Simulation summary

Within vdW-DF-C09, gold at the tungsten position (Au_W) in tungsten hemicarbide (P-31m) (1 in every 18 substituted) is found to have a density of states within about 0.4 eV of the Fermi level of 0.479 states/eV per atom. Zr4PdPt3Ge4 (Pm) was studied in PBEsol, where its volume equals 16.8 Å³ per atom.